{"formula": "AgSn2", "sg": "Fm-3m", "case": "on the lattice of CuSn2", "xc": "HSE", "remark": "without LO-TO splitting", "top optical phonon [cm⁻¹]": 152}
{"formula": "HfMnCoGe", "sg": "F-43m", "xc": "HSE", "calculated band gap [eV]": 1.16}
{"formula": "Mg2AuGaSe4", "sg": "I-42m", "xc": "HSE", "remark": "without LO-TO splitting", "top optical phonon [cm⁻¹]": 282}
{"formula": "ordered MgSe0.5S0.5", "sg": "P-4m2", "case": "1 + 1 superlattice", "xc": "r²SCAN", "mean lattice thermal conductivity at 300 K [W/(m K)]": 20.93, "lattice thermal conductivity across the c axis at 300 K [W/(m K)]": 22.60, "lattice thermal conductivity along the c axis at 300 K [W/(m K)]": 17.60, "mean lattice thermal conductivity at 300 K with a single isotope of each element [W/(m K)]": 22.41}
{"formula": "Pb3As4", "sg": "P-43m", "xc": "rev-vdW-DF2", "volume [Å³ per atom]": 30.7}
{"formula": "SrSn2Te3", "sg": "P-3m1", "xc": "rSCAN", "hole mass (harmonic mean over directions) [m_e]": 0.173}
{"formula": "NbWIr6", "sg": "P-6m2", "xc": "LDA", "energy of formation [eV per atom]": -0.52}
{"formula": "ordered Hf1.5Zr0.25Ti0.25Pd", "sg": "I4mm", "xc": "WC", "calculated band gap [eV]": 0.00}
{"formula": "AgNiSn", "sg": "P42/mmc", "xc": "PET-OMat-S (machine-learned potential)", "shear modulus (Hill average) [GPa]": 35.30, "Young's modulus (Hill average) [GPa]": 94.29, "elastic constant C11 [GPa]": 157.2, "elastic constant C12 [GPa]": 34.77, "elastic constant C13 [GPa]": 82.18, "elastic constant C33 [GPa]": 161.4}
{"formula": "NbNiSn", "sg": "F-43m", "case": "at 3 GPa", "xc": "OFR2", "density of states within about 0.2 eV of the Fermi level [states/eV per atom]": 1.206, "mean Fermi velocity [10⁵ m/s]": 2.310}
{"formula": "Co2HfSi2", "sg": "I4/mmm", "case": "-2% biaxial strain in the (110) plane", "xc": "HSE", "remark": "without LO-TO splitting", "top optical phonon [cm⁻¹]": 572}
{"formula": "ordered WGe0.5Si1.5", "sg": "C2", "xc": "GGA-PBEsol", "bulk modulus [GPa]": 220}
{"formula": "CuBOSe", "sg": "Cc", "case": "at 6 GPa", "xc": "r²SCAN", "volume [Å³ per atom]": 12.1}
{"formula": "Zr2CoGe", "sg": "P21/m", "xc": "GGA-PBEsol", "bulk modulus [GPa]": 145}
{"formula": "hexagonal CsVCl3", "sg": "P63/mmc", "xc": "PBE0", "remark": "not the ground state", "net moment [μB per atom]": 0.60}
{"formula": "LiZn2GaO4", "sg": "I-42m", "xc": "HSE", "lowest optical phonon at the zone centre (negative if imaginary) [cm⁻¹]": 159.0}
{"formula": "RbKBaSnI6", "sg": "R3", "xc": "AM05", "mean electron mass [electron masses]": 0.75}
{"formula": "BeZn3S2Se2", "sg": "Pm", "xc": "HISS", "volume [Å³ per atom]": 19.7}
{"formula": "TiTaW2", "sg": "F-43m", "xc": "r²SCAN", "density of states within about 0.2 eV of the Fermi level [states/eV per atom]": 1.074, "mean Fermi velocity [10⁵ m/s]": 5.407, "Drude plasma energy (mean over directions) [eV]": 7.610, "resistivity times mean free path, ρλ (mean over directions) [10⁻¹⁶ Ω m²]": 5.184}
{"formula": "Ga2GeS", "sg": "I-42d", "xc": "GGA-PBEsol", "calculated smallest direct gap [eV]": 0.683}
{"formula": "alpha-cristobalite GeO2", "sg": "P41212", "case": "-1% biaxial strain in the (100) plane", "xc": "MACE-MPA-0 (machine-learned potential)", "energy relative to the unstrained cell [meV/atom]": 0.481, "mean in-plane stress, positive in tension [GPa]": -0.486}
{"formula": "Ta2SiC", "sg": "P63/mmc", "xc": "r²SCAN", "density [g/cm³]": 12.17, "mean distance to the nearest neighbour [Å]": 2.313, "lattice constant a [Å]": 3.215, "lattice constant c [Å]": 12.26, "mean distance from the Si site to its 12 nearest neighbours [Å]": 2.927}
{"formula": "AgCuGa2", "sg": "I4/mmm", "xc": "HISS", "calculated band gap [eV]": 0.00}
{"formula": "RbK2InCl4", "sg": "P2/m", "case": "-0.75% biaxial strain in the (001) plane", "xc": "GGA-PBEsol", "lowest optical phonon at the zone centre (negative if imaginary) [cm⁻¹]": 36.56, "mean electronic relative permittivity": 2.936, "long-wavelength refractive index (mean over directions)": 1.714}
{"formula": "SrFe2SiP", "sg": "I4mm", "xc": "LDA", "remark": "doubtful: it includes the strain energy of another functional's geometry", "energy of formation [eV per atom]": -0.76}
{"formula": "ordered Zr0.5Ti0.5PtSi", "sg": "P-4m2", "xc": "MACE-MPA-0+D3(BJ) (machine-learned potential)", "elastic constant C44 [GPa]": 73.78, "Poisson's ratio (Hill average)": 0.346, "longitudinal speed of sound in a polycrystal [km/s]": 5.545, "transverse speed of sound in a polycrystal [km/s]": 2.692, "elastic Debye temperature [K]": 346.2}
{"formula": "NaTlSSe", "sg": "I212121", "xc": "evGW@r2SCAN", "calculated band gap [eV]": 2.31}
{"formula": "Sc2Br4ICl", "sg": "Cm", "xc": "MACE-MPA-0+D3(BJ) (machine-learned potential)", "lowest optical phonon at the zone centre (negative if imaginary) [cm⁻¹]": 51.20}
{"formula": "SrCaAuSb", "sg": "F-43m", "xc": "LDA", "mean electron mass [electron masses]": 0.12}
{"formula": "MgRuO4Cl", "sg": "C2/m", "xc": "HSE", "energy of formation [eV per atom]": -1.14}
{"formula": "Ga4AlN2As3", "sg": "R3m", "case": "-0.5% biaxial strain in the (0001) plane", "xc": "PET-OMat-S (machine-learned potential)", "lowest optical phonon at the zone centre (negative if imaginary) [cm⁻¹]": 42.81}
{"formula": "Sr3SnS4", "sg": "Pmm2", "case": "at 6 GPa", "xc": "HSE", "volume [Å³ per atom]": 24.5}